DFT results

Compound  Symmetry  Case  Functional  Result
Y2GeSiO7  Cm, no. 8  (010)-plane biaxial strain: +0.75%  PBE  unit cell dimension a 7.033 Å; length of lattice vector b 9.077 Å; unit-cell edge length c 4.930 Å; ρ_calc 4.216 g cm⁻³; mean NN distance 1.798 Å; shortest center-to-vertex distance in the Ge coordination polyhedron 1.756 Å
W2Mo2SeTe7  Pm  -  rev-vdW-DF2  unit cell dimension a 6.070 Å; length of lattice vector b 3.508 Å; unit-cell edge length c 14.01 Å; ρ_calc 8.530 g cm⁻³; mean NN distance 2.686 Å; angle between the a and c axes of the conventional cell 90.07 deg
In3Al3N5P  P3m1, no. 156  (0001)-plane biaxial strain: +0.8%  r2SCAN  unit cell dimension a 3.408 Å; unit-cell edge length c 17.06 Å; ρ_calc 5.094 g cm⁻³; mean NN distance 2.010 Å; shortest center-to-vertex distance in the P coordination polyhedron 2.417 Å; longest P–neighbour distance in the first coordination sphere 2.550 Å
Ti3Al3C5  P63/mmc, no. 194  -  r2SCAN  unit cell dimension a 3.213 Å; unit-cell edge length c 26.20 Å; ρ_calc 4.035 g cm⁻³; mean NN distance 2.052 Å